Computed values

I4/mmm Mn2Au(110) on Cmcm CaAg(010)
functional: r2SCAN+rVV10
work of separation: 1.80 J/m²
shortest distance across: 2.86 Å
contact potential: 2.03 eV

hexagonal Ru (10-11) on top of β-BaB2O4 (11-20)
functional: r2SCAN+rVV10
shortest distance across: 2.07 Å
interface dipole: 2.16 eV

TiZn2/Ge (100) metal-semiconductor junction
functional: r²SCAN
interface energy: 0.56 J/m²

tetragonal Sr3Ti2O7 (001) on top of chalcopyrite CuAlTe2 (001)
functional: r2SCAN+rVV10
work of separation: 0.29 J/m²
shortest distance across: 2.78 Å
interface dipole: -1.38 eV

BaSi6 on Si(001), with segregated As
functional: r2SCAN with HSE06 band edges
remark: this method failed its lab check
electron barrier: 0.49 eV
hole barrier: 0.63 eV

P213 CoSi(100) on Fd-3m ZnGa2O4(100)
functional: r2SCAN+rVV10 with HSE06 band edges
remark: this method failed a lab check: a barrier's change between two metals on one substrate
electron barrier: 1.13 eV
hole barrier: 3.29 eV

Al_Ga substitutional defect at the interface between Au(001) and GaAs(001), 1.56×10¹⁴/cm²
functional: HSE
remark: a coarse k-mesh; an idealized interface; the same calculation in r2SCAN failed its lab check on Si and Ge
shift of the electron barrier (doped less clean): 0.03 eV

IrGa/In2AsP (001) metal-semiconductor junction
functional: r2SCAN with HSE06 band edges
remark: this method failed its lab check
electron barrier: -0.23 eV
hole barrier: 0.99 eV

a-Al2O3 with a crystalline Zr3NbC4 overlayer
functional: r2SCAN with HSE06 band edges
remark: a learned potential made the glass; doubtful
hole barrier: 4.31 eV

Cu3Au(111) on IrO2(101) (rutile structure)
functional: r2SCAN+rVV10
work of separation: 2.27 J/m²
work of adhesion (at most twice the metal's surface energy): 2.27 J/m²
contact angle: 67 degrees
spacing: 1.79 Å

cubic SrO (100) on top of cubic Cs2TeBr6 (100)
functional: r2SCAN+rVV10
work of separation: 0.19 J/m²
shortest distance across: 3.37 Å
interface dipole: -0.15 eV

Fd-3m TiW(111) [bcc (111)] on Fm-3m Na2Te(111)
functional: r2SCAN+rVV10 with HSE06 band edges
remark: this method failed a lab check: a barrier's change between two metals on one substrate
electron barrier: 0.12 eV
hole barrier: 2.60 eV

Sc3Si5/Si (111) metal-semiconductor junction, with Ge segregated at the interface
functional: r2SCAN with HSE06 band edges
remark: this method failed its lab check
electron barrier: 0.15 eV
hole barrier: 0.96 eV

cubic SrF2 (110) on top of cubic FeCo (110)
functional: r2SCAN+rVV10
remark: an idealized interface; this method failed its lab check
inverse interface capacitance with relaxed ions: -2.9 m²/F
added equivalent oxide thickness with relaxed ions: -1.0 Å

Pm-3m ScPt3(111) on Pm-3m ScRh3(111)
functional: r2SCAN+rVV10
work of separation: 4.63 J/m²
shortest distance across: 2.76 Å
contact potential: 0.65 eV

a-HfSiO4 with a Ca overlayer
functional: r²SCAN
remark: a learned potential made the glass; this method failed a lab check: effective work function on HfO₂
effective work function: 3.633 eV

Mg2Er on GaN(0001)
functional: r2SCAN with HSE06 band edges
remark: this method failed its lab check; 4f levels left out
electron barrier: 0.53 eV
hole barrier: 2.62 eV

P-4m2 AlInP2(001) [zincblende (100)] on C2/m Al2O3(100)
functional: r2SCAN+rVV10 with HSE06 band edges
valence offset (film less substrate): 3.20 eV
conduction offset (film less substrate): -1.25 eV

Ta3B4 on 3C-SiC(001)
functional: r2SCAN with HSE06 band edges
remark: this method failed its lab check
electron barrier: 0.71 eV
hole barrier: 1.52 eV

B2 YAg (110) deposited on orthorhombic BaPdS2 (110)
functional: r2SCAN+rVV10 with HSE06 band edges
remark: this method failed a lab check: a barrier's change between two metals on one substrate
electron barrier: -0.09 eV
hole barrier: 1.30 eV

Rh2Ge/GaN (000-1) metal-semiconductor junction
functional: r²SCAN
interface energy: 1.79 J/m²

I-42d CdSnAs2(110) on I-42d CuGaTe2(110)
functional: r2SCAN+rVV10 with HSE06 band edges
remark: not checked against measurements
valence offset (film less substrate): -0.07 eV
conduction offset (film less substrate): -1.08 eV

fcc Au (100) on top of rutile CoF2 (110)
functional: r2SCAN+rVV10
shortest distance across: 2.47 Å
interface dipole: -0.52 eV

Pd (111) on C (110) (diamond structure)
functional: r2SCAN+rVV10 with HSE06 band edges
electron barrier: 3.94 eV